compound & symmetry & case & functional & result \\
\hline
PtNiCuAl3 & P3m1 & at the lattice parameters of CoNiCuAl3 & DFT (PBEsol) & ⟨dNN⟩ 2.460 angstrom; average of the 14 shortest interatomic distances from the Pt site 2.667 angstrom \\
TiNbO4 & Cmmm & under biaxial strain of +3% in the (001) plane & DFT (PBE) & theoretical band-gap energy 0.00 eV \\
cubic perovskite SrIrO3 & Pm-3m & - & vdW-DF-C09 & formation energy -1.90 eV/atom \\
FeSi-type cobalt monosilicide & - & - & r2SCAN meta-GGA & average volume per atom 10.5 A^3/atom \\
CuNi3Zn4 & I4/mmm & - & r2SCAN meta-GGA & DOS within ~0.2 eV of EF 0.352 states/eV per atom \\
Ti2GeSi3 & C222 & - & DFT (PBEsol) & DOS within ~0.4 eV of EF 0.362 states/eV per atom \\
K2AgLuCl6 & Fm-3m & under 1 GPa & DFT (PBE) & a 10.49 angstrom; crystal density 3.303 g/cm3; ⟨dNN⟩ 2.804 angstrom; shortest K–neighbor distance in the first coordination shell 3.708 angstrom; longest K bond length in the first coordination shell 3.708 angstrom; volume change -3.533 % \\
Hf2Ta2TiSe10 & P3m1 & under biaxial strain of +1.5% in the (0001) plane & PBE+D3(BJ) & strain perpendicular to the (0001) plane -0.682 % \\